First-principles data

Sr2Ir3Ga [R-3m]
functional: r2SCAN meta-GGA
density ρ: 11.89 g/cm3
crystal binding energy relative to isolated atoms: 5.04 eV/atom
DOS at E_F: 0.59 per eV per atom

KPaO3 [Fd-3m]
functional: r2SCAN meta-GGA
density ρ: 5.65 g/cm3
signed distance to the hull of all other phases (positive above): 61 meV per atom
crystal binding energy relative to isolated atoms: 6.46 eV/atom

Tl2HfSe3 [P21/m]
functional: r2SCAN meta-GGA
density ρ: 7.94 g/cm3
signed distance to the hull of all other phases (positive above): -9 meV per atom
crystal binding energy relative to isolated atoms: 4.06 eV/atom

LiSrCl3 [P63/m]
functional: r2SCAN+rVV10
density ρ: 3.11 g/cm3
signed distance to the hull of all other phases (positive above): 74 meV per atom
crystal binding energy relative to isolated atoms: 4.04 eV/atom

MgV2H7 [I4mm]
functional: r2SCAN meta-GGA
density ρ: 3.41 g/cm3
signed distance to the hull of all other phases (positive above): 46 meV per atom
crystal binding energy relative to isolated atoms: 2.94 eV/atom
DOS at E_F: 0.02 per eV per atom

TiNi4Zn [Amm2]
functional: DFT (PBE)
density ρ: 8.05 g/cm3
signed distance to the hull of all other phases (positive above): 60 meV per atom
crystal binding energy relative to isolated atoms: 4.59 eV/atom
DOS at E_F: 0.60 per eV per atom

UCI [C2/m]
functional: r2SCAN+rVV10
density ρ: 8.58 g/cm3
signed distance to the hull of all other phases (positive above): -41 meV per atom
crystal binding energy relative to isolated atoms: 5.80 eV/atom

CsCu2F5 [C2/c]
functional: r2SCAN meta-GGA
density ρ: 4.76 g/cm3
signed distance to the hull of all other phases (positive above): -4 meV per atom
crystal binding energy relative to isolated atoms: 3.77 eV/atom